DFT results

[optPBE-vdW] BiAg₃Se₄ [#121], Hg-on-Ag substitution (site 1 of 2), 1 in every 12 substituted: near-Fermi-level density of states (DOS, window half-width ≈ 0.4 eV) = 0.560 states/eV per atom